Simulation summary

formula; case; method; remark; hydrogen binding energy relative to its interstitial position 8.3 Å into the silicon (Fermi energy at the centre of the Si band gap, positive if favourable) [eV]; hydrogen binding energy relative to its interstitial position 8.3 Å into the silicon (Fermi energy at the conduction-band minimum of Si, positive if favourable) [eV]
P_Si with additional H near the SiO₂/Si(001) interface of model 3; 7.7 Å into the Si from interface 1; r²SCAN; "one site in one model; the passivant doesn't stay bonded at the defect; not checked against measurements"; 0.34; 0.67